DFT results

Sc2VO4(AsO4) [I-4m2] by DFT (r2SCAN) → electron density-of-states effective mass 1.9 m_e, effective DOS Nc (T = 300 K) 6.6e+19 cm^-3, energy separation between the two lowest conduction bands 0.29 eV, mh* 3.6 m_e, valence band DOS mass 4.4 m_e, Nv at 300 K 2.3e+20 cm^-3
TlCoS2O8 [C2/m] by r2SCAN+U → separation of the two highest valence bands in the VBM spin channel 0.07 eV
Chevrel-phase Mo6SmS8 by DFT (r2SCAN) → ρλ along the worst axis 91.8 ×10⁻¹⁶ Ω m²
C2H8CdCl3N [P21/c] by r2SCAN+rVV10 → bandgap pressure coefficient αP 76.3 meV/GPa, calculated band gap volume deformation potential -1.20 eV, calculated aV (lowest direct gap) -1.20 eV, bulk modulus 15.7 GPa
ScHfSn4 [Amm2] by DFT (r2SCAN) → 5p-projected electron count per Sn site in the occupied bands 2.7, EF-referenced center of mass of the occupied Sn 5p partial DOS -3.32 eV
V4AuSiC2 [P-6m2] by DFT (r2SCAN) → bare intraband plasma frequency ħω_p 3.45 eV, lowest principal unscreened plasma frequency 3.04 eV, energy of the lowest plasmon mode 13.23 eV, plasmonic figure of merit −ε′/ε″ at 633 nm 0.27, solar absorptance of an opaque sample 41 %, luminous transmittance of a 10 nm thick film 25 %
Sc2Te3O9 [P6_3/m] by DFT (r2SCAN) → Vzz at the Sc nucleus 1.19 ×10²¹ V/m², scandium electric field gradient (EFG) asymmetry parameter 0.00, magnitude of the Sc quadrupole coupling constant 6.34 MHz, highest ν_NQR(Sc) 1.36 MHz, Vzz at the Te nucleus -45.6 ×10²¹ V/m², tellurium electric field gradient (EFG) asymmetry parameter 0.09
Ba2Pt4AuSn3 [P-4m2] by DFT (r2SCAN) → bare intraband plasma frequency ħω_p 4.28 eV, lowest principal unscreened plasma frequency 2.71 eV, energy of the lowest plasmon mode 11.45 eV, plasmonic figure of merit −ε′/ε″ at 633 nm 0.32, solar absorptance of an opaque sample 40 %, luminous transmittance of a 10 nm thick film 36 %
TaO(PO4) [Cc] by DFT (r2SCAN) → stiffness matrix element C44 31.8 GPa, stiffness matrix element C55 120 GPa, stiffness matrix element C66 66.1 GPa, stiffness matrix element C15 -75.0 GPa, stiffness matrix element C25 -1.3 GPa, stiffness matrix element C35 12.1 GPa
ZnIrNiHf [I-4m2] by DFT (r2SCAN) → 5d-projected electron count per Hf site in the occupied bands 3.3, EF-referenced center of mass of the occupied Hf 5d partial DOS -3.18 eV, 3d-projected electron count per Ni site in the occupied bands 8.9, EF-referenced center of mass of the occupied Ni 3d partial DOS -2.07 eV, 5d-projected electron count per Ir site in the occupied bands 8.2, EF-referenced center of mass of the occupied Ir 5d partial DOS -3.09 eV
UNiBaS4 [P-1] by DFT (r2SCAN) → 5p-projected electron count per Ba site in the occupied bands 6.0, barycentre of the filled part of the Ba 5p band referenced to the valence band edge Ev -13.18 eV, 3d-projected electron count per Ni site in the occupied bands 8.5, barycentre of the filled part of the Ni 3d band referenced to the valence band edge Ev -2.44 eV, 6d-projected electron count per U site in the occupied bands 2.5, 5f-projected electron count per U site in the occupied bands 2.9
SnTi2 [I4/mmm] by DFT (r2SCAN) → L* 77, a* (CIELAB colour) 1, color parameter b* 3, CIELAB chroma 3
UKCl6 [C2] by r2SCAN+U shifted to the HSE06 gap → long-wavelength refractive index 1.67, high-frequency relative permittivity 2.79, n at 589 nm 1.71, Δn(λ → ∞) 0.010, birefringence at a wavelength of 589 nm 0.011, Abbe number 22
Sr2CaPt2 [P4/mbm] by DFT (r2SCAN) → mean atomic volume 27.4 A^3/atom
ErPdSb [F-43m] by DFT (r2SCAN) → shear modulus 49.9 GPa, Young's modulus (Y) 128 GPa, Poisson's coefficient ν 0.29, mass per unit volume 9.49 g/cc, bulk modulus 100 GPa, universal elastic anisotropy index 0.05; vs experiment: Young's modulus = 123 GPa (half-Heusler, polycrystal, PEM)
Ni6AgAl [P4/mmm] by DFT (r2SCAN) → shear modulus 77.1 GPa, Young's modulus (Y) 203 GPa, Poisson's coefficient ν 0.32, mass per unit volume 8.74 g/cc, bulk modulus 188 GPa, universal elastic anisotropy index 1.3
PdNiAg2F6 [P-1] by hybrid DFT (HSE06) → calculated VBM–CBM gap 2.99 eV
VInF3 [C2/m] by r2SCAN+U+rVV10 → shear modulus 11.5 GPa, Young's modulus (Y) 29.5 GPa, Poisson's coefficient ν 0.29, mass per unit volume 4.46 g/cc, bulk modulus 16.0 GPa, universal elastic anisotropy index 5.6
ZnPtRhHf [F-43m] by DFT (r2SCAN) → Drude plasma energy ħΩ_p 5.63 eV, Fermi velocity vF (rms) 5.35 ×10⁵ m/s, ρ0 × λ 9.16 ×10⁻¹⁶ Ω m²
SrLa2P [R-3m] by r2SCAN+rVV10 → position of the reflectivity dip 440 nm, dip reflectance 20 %
Ir13Y4Si9 [Pmmn] by DFT (r2SCAN) → DOS at the Fermi level (SOC included) 0.36 per eV per atom, binding energy per atom relative to free atoms (SOC included) 6.48 eV per atom
Y4SbAsS2 [P2/m] by DFT (r2SCAN) → magnitude of the As quadrupole coupling constant 15.1 MHz, highest ν_NQR(As) 7.56 MHz
GaCo4Sc2Ge3 [P-4m2] by DFT (r2SCAN) → 3d-projected electron count per Sc site in the occupied bands 1.8, EF-referenced center of mass of the occupied Sc 3d partial DOS -2.16 eV, 3d-projected electron count per Co site in the occupied bands 8.0, EF-referenced center of mass of the occupied Co 3d partial DOS -1.66 eV, 4s-projected electron count per Ga site in the occupied bands 1.2, EF-referenced center of mass of the occupied Ga 4s partial DOS -7.08 eV
Yb2ZnS2O14Te2 [P-1] by DFT (r2SCAN) → B/G 1.60, P-wave velocity VP 3.85 km s⁻¹, transverse speed of sound 2.25 km s⁻¹, average sound speed v_avg 2.49 km s⁻¹, T_Debye 306 K, κ_min 0.79 W/(m K)